DFT results

| Compound | Case | Functional | Remark | Result |
|---|---|---|---|---|
| bare TiN(100) modified by O replacing N (2.8 per square nanometre) | recoil ejection of TiO from the surface, kick away from the surface along its normal, on TiO as a whole incl. bridging ligands, 3 Ti-N, 1 Ti-O and 4 O-Ti anchoring bonds, Ti 0.22 Å below the topmost atom, 0.71 nm² cell, 0 K | r²SCAN molecular dynamics | not checked against measurements; the threshold for a recoil of one of its atoms alone could be quite different | minimum recoil kinetic energy needed to escape the surface 10.6 eV; recoil threshold in units of the frozen-atom removal energy 0.90 |
| Si(110) surface capped with one H per outermost atom and then modified by adding HCl at an areal density of 4.8 nm⁻² | recoil ejection of Cl from the surface, 1.25 nm² slab at 0 K, outermost Cl launched along the outward normal, 1 bond to substrate Si | r²SCAN molecular dynamics | this method missed its lab check on differences between elements' cohesive energies | ejection threshold energy, Cl leaving as Cl(SiH2) 4.64 eV |
| originally bare monoclinic ZrO2(-111) on which O has been replaced by 2 F at 6.8 per nm² | recoil ejection of ZrF from the surface, kick away from the surface along its normal, on ZrF as a whole incl. bridging ligands, 4 Zr-O, 3 Zr-F and 1 F-Zr anchoring bonds, Zr 2.95 Å below the topmost atom, 1.33 nm² cell, 0 K | r²SCAN molecular dynamics | not checked against measurements; may be off, as the trajectory didn't conserve energy well; it passes close to another atom; the threshold for a recoil of one of its atoms alone could be quite different | ejection threshold energy, Zr leaving as ZrF2O 13.7 eV |
| bare anatase TiO2(101) | recoil ejection of O from the surface, kick 25° from the outward normal at a random open azimuth to the O atom, which has 2 O-Ti bonds to the surface and is outermost, 1.16 nm² cell at 0 K | r²SCAN molecular dynamics | not checked against measurements | minimum recoil kinetic energy needed to escape the surface 9.28 eV; recoil threshold in units of the frozen-atom removal energy 1.09 |
| hydroxylated monoclinic HfO2(-111), with 2.3 terminal OH and 2.3 bridging OH per nm², then modified (OH replaced by F: 4.6 per nm²) | recoil ejection of Hf from the surface, kick along the outward normal to the Hf atom, which has 5 Hf-O and 2 Hf-F bonds to the surface and lies 1.19 Å below the highest atom, 1.31 nm² cell at 0 K | r²SCAN molecular dynamics | not checked against measurements; may be off, as the trajectory didn't conserve energy well; it passes close to another atom | ejection threshold energy, Hf leaving as HfF2O 22.7 eV |
| initially bare Cu(110), then modified (added N: 16.7 per nm²) | recoil ejection of N from the surface, kick along the outward normal to the N atom, which has 4 N-Cu bonds to the surface and lies 0.05 Å below the highest atom, 0.72 nm² cell at 0 K | r²SCAN molecular dynamics | this method missed its lab check on differences between elements' cohesive energies | minimum recoil kinetic energy needed to escape the surface 5.99 eV; recoil threshold in units of the frozen-atom removal energy 1.06 |
| (111)-oriented aluminum with 7.3 × 10¹⁴ chlorine atoms/cm² added to its bare surface | recoil ejection of AlCl2 from the surface, COM kick to AlCl2 along the outward normal, 2 Al-Cl bonds to slab, group's Al at depth 2.07 Å from topmost atom, A_cell = 0.83 nm², T = 0 K | r²SCAN molecular dynamics | this method missed its lab check on differences between elements' cohesive energies; the fragment may still share charge with the slab where its flight was stopped; the threshold for a recoil of one of its atoms alone could be quite different | ejection threshold energy, Al leaving as AlCl4 6.60 eV |
| fluorinated α-Al2O3(0001), with 15.3 bridging F per nm², then modified (O replaced by 2 F: 1.5 per nm²) | recoil ejection of AlF2 from the surface, COM kick to AlF2 along the outward normal, 3 Al-F bonds to slab, group's Al at depth 1.10 Å from topmost atom, A_cell = 1.37 nm², T = 0 K | r²SCAN molecular dynamics | not checked against measurements; the fragment may still share charge with the slab where its flight was stopped; the threshold for a recoil of one of its atoms alone could be quite different | minimum recoil kinetic energy needed to escape the surface 11.2 eV; recoil threshold in units of the frozen-atom removal energy 1.30 |
| initially bare cubic TaN(100), then modified (N replaced by 3 Cl: 1.3 per nm²) | recoil ejection of Cl from the surface, 0.77 nm² slab at 0 K, outermost Cl launched along the outward normal, 1 bond to substrate Ta | r²SCAN molecular dynamics | not checked against measurements; the fragment may still share charge with the slab where its flight was stopped; r2SCAN probably overstates the slab's magnetism | minimum recoil kinetic energy needed to escape the surface 4.51 eV; recoil threshold in units of the frozen-atom removal energy 0.99 |
| β-Si3N4(0001) with 6.0 NH2 and 6.0 NH per nm², then modified (added HF: 1.3 per nm²) | recoil ejection of NH3 from the surface, kick along the outward normal to the group NH3 as a whole, which has no covalent bonds to the surface and whose N lies 0.64 Å below the highest atom, 1.50 nm² cell at 0 K | r²SCAN molecular dynamics | not checked against measurements; may be off, as the trajectory didn't conserve energy well; the threshold for a recoil of one of its atoms alone could be quite different | minimum recoil kinetic energy needed to escape the surface 0.433 eV; recoil threshold in units of the frozen-atom removal energy 0.99 |
| (110)-oriented tungsten with 3.5 × 10¹⁴ oxygen atoms/cm² added to its bare surface | recoil ejection of W from the surface, W pushed directly away from the surface along its normal, 10 W-W and 1 W-O bonds holding it, 1.15 Å beneath the uppermost atom, 0.85 nm² cell at 0 K | r²SCAN molecular dynamics | this method missed its lab check on differences between elements' cohesive energies; the free atom's calculated spin isn't the real one's; it probably has to squeeze past another atom | minimum recoil kinetic energy needed to escape the surface 11.7 eV; recoil threshold in units of the frozen-atom removal energy 1.11 |
| (100)-oriented molybdenum with 7.6 × 10¹⁴ fluorine atoms/cm² added to its bare surface | recoil ejection of MoF from the surface, MoF with its shared ligands kicked outward normal to the surface, its Mo bonded to 9 surface Mo and 1 surface F atoms, its F atoms making 1 bonds to surface Mo, Mo 1.52 Å under the uppermost atom, 0.79 nm², 0 K | r²SCAN molecular dynamics | this method missed its lab check on differences between elements' cohesive energies; it probably has to squeeze past another atom; the threshold for a recoil of one of its atoms alone could be quite different | minimum recoil kinetic energy needed to escape the surface 8.41 eV; recoil threshold in units of the frozen-atom removal energy 1.08 |